Task: estimate the rev-vdW-DF2//r²SCAN+rVV10 result for the reaction OH(surface) + 1/2 Cl2(g) → Cl(surface) + 1/2 O2(g) + 1/2 H2(g) on one-OH-one-H-per-dimer Ge(100)-(2×1) with all OH on the same side of the row, after 0.8 nm⁻² of the OH is displaced by Cl (simulation cell with a 1.28 nm² cross-section parallel to the surface) (remark: r2SCAN+rVV10 missed its lab check on metals).
Answer: average reaction energy from zero to this coverage 0.94 eV

Task: estimate the rev-vdW-DF2//r²SCAN+rVV10 result for the reaction 1/2 Br2(g) → Br(surface) on clean Rh(100) surface after uptake of 0.9 Br atoms/nm² (simulation cell with a 1.15 nm² cross-section parallel to the surface) (remark: r2SCAN+rVV10 missed its lab check).
Answer: average reaction energy from zero to this coverage -2.46 eV